Computed values

the reaction Co(CO)3(NO)* → Co(CO)2(NO)* + CO* on Co/Si-terminated CoSi(100) precovered with 6.8 Cl per nm² (slab cell with a surface area of 1.17 nm²) was studied in rev-vdW-DF2 (remark: the surface itself rearranges; the layer rearranges into a higher form than its reference, and a lower one may exist), where its Co-C distance in the transition state (breaking bond) equals 2.66 Å, its magnitude of the transition state's imaginary frequency (rigid slab) equals 204 cm-1, its net Bader charge on the adsorbate in the transition state equals -1.96 e and its zero-point correction to the forward barrier equals -0.09 eV. Within rev-vdW-DF2, the reaction Co(CH2CHCH2)(CO)3* → Co(CH2CHCH2)(CO)2* + CO* on Si-terminated CoSi2(111) precovered with 8.1 H per nm² (1.49 nm² cell) (remark: the layer has a lower arrangement that the search missed) is found to have a Co-C distance in the transition state (breaking bond) of 2.98 Å, a magnitude of the transition state's imaginary frequency (rigid slab) of 62 cm-1, a net Bader charge on the adsorbate in the transition state of -1.52 e and a zero-point correction to the forward barrier of -0.03 eV.